{"compound": "rhombohedral nickelic oxide", "space_group": "R3̄", "experiment": "Ni2O3 (phase not stated): density = 4.83 g/cm³", "method": "r2SCAN+U", "density [g/cm³]": 6.04, "energy above competing phases [meV/atom]": 41}
{"compound": "monoclinic BiSeO₂", "space_group": "Cm", "method": "r2SCAN+rVV10", "density [g/cm³]": 7.76, "energy above competing phases [meV/atom]": 73, "cohesive energy [eV/atom]": 3.73}
{"compound": "triclinic AgBi₂SbO₆", "space_group": "P1̄", "method": "r2SCAN+rVV10", "density [g/cm³]": 8.42, "energy above competing phases [meV/atom]": 38, "cohesive energy [eV/atom]": 4.10}
{"compound": "FeGeS2", "space_group": "P21/m", "method": "r2SCAN+rVV10", "density [g/cm³]": 3.81, "energy above competing phases [meV/atom]": 119, "cohesive energy [eV/atom]": 4.10}
{"compound": "cubic Hg₂Os₂O₇", "space_group": "Fd3̄m", "method": "DFT-r2SCAN", "density [g/cm³]": 10.91, "energy above competing phases [meV/atom]": -49, "cohesive energy [eV/atom]": 4.27}
{"compound": "monoclinic Ru₂P₂Se", "space_group": "P2₁/c", "method": "r2SCAN+rVV10", "density [g/cm³]": 7.49, "energy above competing phases [meV/atom]": 104, "cohesive energy [eV/atom]": 5.21}
{"compound": "monoclinic Ag₂ZnCoS₃", "space_group": "C2", "method": "r2SCAN+rVV10", "density [g/cm³]": 5.25, "energy above competing phases [meV/atom]": 165, "cohesive energy [eV/atom]": 3.52}
{"compound": "trigonal V₃CrFe₂", "space_group": "P3̄m1", "method": "DFT-r2SCAN", "density [g/cm³]": 6.82, "energy above competing phases [meV/atom]": 18, "cohesive energy [eV/atom]": 4.54, "states at Fermi level [per eV per atom]": 0.66}
{"compound": "monoclinic Al₂SnO₅", "space_group": "P2/m", "method": "DFT-r2SCAN", "density [g/cm³]": 4.80, "energy above competing phases [meV/atom]": 47, "cohesive energy [eV/atom]": 5.80}
{"compound": "orthorhombic La₂ZnNiS₅", "space_group": "Pnma", "method": "r2SCAN+rVV10", "density [g/cm³]": 4.96, "energy above competing phases [meV/atom]": 129, "cohesive energy [eV/atom]": 4.99}
{"compound": "trigonal Cs₃TeO₄I", "space_group": "P3m1", "method": "DFT-r2SCAN", "density [g/cm³]": 3.86, "cohesive energy [eV/atom]": 3.41}
{"compound": "1T-niobium(IV) telluride", "space_group": "P3̄m1", "system": "no spin", "experiment": "NbTe2 (C2/m): density = 7.62 g/cm³", "method": "r2SCAN+rVV10", "density [g/cm³]": 7.10, "cohesive energy [eV/atom]": 4.44, "states at Fermi level [per eV per atom]": 0.659}
{"compound": "trigonal WMo₂N₆", "space_group": "P3m1", "method": "DFT-r2SCAN", "density [g/cm³]": 8.96, "energy above competing phases [meV/atom]": 78, "cohesive energy [eV/atom]": 5.72}
{"compound": "hexagonal HgGaBiSe", "space_group": "P6₃mc", "method": "r2SCAN+rVV10", "density [g/cm³]": 7.65, "energy above competing phases [meV/atom]": 181, "cohesive energy [eV/atom]": 2.41, "states at Fermi level [per eV per atom]": 0.02}
{"compound": "ZnMn4O5", "space_group": "P63mc", "method": "r2SCAN+U", "density [g/cm³]": 4.66, "energy above competing phases [meV/atom]": 11}
{"compound": "orthorhombic RbN₂", "space_group": "Immm", "method": "DFT-r2SCAN", "density [g/cm³]": 2.90, "cohesive energy [eV/atom]": 3.64, "states at Fermi level [per eV per atom]": 0.413}
{"compound": "Ca3Zr4As3", "space_group": "Cmmm", "method": "DFT-r2SCAN", "density [g/cm³]": 4.72, "energy above competing phases [meV/atom]": 116, "cohesive energy [eV/atom]": 4.68, "states at Fermi level [per eV per atom]": 0.63}
{"compound": "hexagonal ordered MnSe₀.₅S₀.₅", "space_group": "P6̄m2", "method": "DFT-r2SCAN", "density [g/cm³]": 4.99, "energy above competing phases [meV/atom]": 35, "cohesive energy [eV/atom]": 3.98}
{"compound": "orthorhombic Ti₂SiN₄", "space_group": "Cmmm", "method": "DFT-r2SCAN", "density [g/cm³]": 4.26, "energy above competing phases [meV/atom]": 98, "cohesive energy [eV/atom]": 6.21, "states at Fermi level [per eV per atom]": 0.07}
{"compound": "triclinic NaMoRe₂O₆", "space_group": "P1", "method": "DFT-r2SCAN", "density [g/cm³]": 8.35, "energy above competing phases [meV/atom]": 48, "cohesive energy [eV/atom]": 5.68}
{"compound": "monoclinic Sc₆Mn₃Ni₆RuGa₂", "space_group": "C2/m", "method": "DFT-r2SCAN", "density [g/cm³]": 6.39, "energy above competing phases [meV/atom]": 48, "cohesive energy [eV/atom]": 4.56, "states at Fermi level [per eV per atom]": 0.65}
{"compound": "monoclinic ordered Sn₀.₅Ge₀.₂₅Si₀.₂₅", "space_group": "C2/c", "method": "DFT-r2SCAN", "density [g/cm³]": 4.91, "energy above competing phases [meV/atom]": 39, "cohesive energy [eV/atom]": 3.73, "states at Fermi level [per eV per atom]": 0.00}
{"compound": "orthorhombic Ba₃ZnP₃", "space_group": "Cmce", "system": "no spin", "method": "DFT-r2SCAN", "density [g/cm³]": 4.42, "cohesive energy [eV/atom]": 3.59, "states at Fermi level [per eV per atom]": 0.922}
{"compound": "orthorhombic La₂YRhO₆", "space_group": "Pmc2₁", "method": "DFT-r2SCAN", "density [g/cm³]": 6.73, "energy above competing phases [meV/atom]": 31, "cohesive energy [eV/atom]": 6.50}
{"compound": "monoclinic CoGeNS₂", "space_group": "Pc", "method": "r2SCAN+rVV10", "density [g/cm³]": 4.16, "energy above competing phases [meV/atom]": 125, "cohesive energy [eV/atom]": 4.29, "states at Fermi level [per eV per atom]": 0.11}
{"compound": "Mn3C", "space_group": "Pnma", "experiment": "density = 7.53 g/cm³ (X-ray)", "method": "DFT-r2SCAN", "density [g/cm³]": 6.84, "energy above competing phases [meV/atom]": 98, "cohesive energy [eV/atom]": 4.30, "states at Fermi level [per eV per atom]": 0.54}
{"compound": "Cu4Ti3O8", "space_group": "R-3m", "method": "DFT-r2SCAN", "density [g/cm³]": 4.96, "energy above competing phases [meV/atom]": 98, "cohesive energy [eV/atom]": 5.59}
{"compound": "triclinic Co₃FeF₁₂", "space_group": "P1̄", "method": "r2SCAN+U", "density [g/cm³]": 3.36, "energy above competing phases [meV/atom]": 17}
{"compound": "orthorhombic Li₃Mn(CO₃)₃", "space_group": "Ama2", "method": "r2SCAN+U", "density [g/cm³]": 2.56, "energy above competing phases [meV/atom]": 63}
{"compound": "tetragonal Cr₂Si", "space_group": "I4/mmm", "method": "DFT-r2SCAN", "density [g/cm³]": 6.24, "energy above competing phases [meV/atom]": 130, "cohesive energy [eV/atom]": 3.95, "states at Fermi level [per eV per atom]": 1.03}
{"compound": "orthorhombic TaMo₂N₅", "space_group": "Pca2₁", "method": "DFT-r2SCAN", "density [g/cm³]": 8.75, "cohesive energy [eV/atom]": 6.16}
{"compound": "monoclinic ZrTiGe₂N₅", "space_group": "P2₁/m", "method": "DFT-r2SCAN", "density [g/cm³]": 5.50, "energy above competing phases [meV/atom]": 79, "cohesive energy [eV/atom]": 5.59}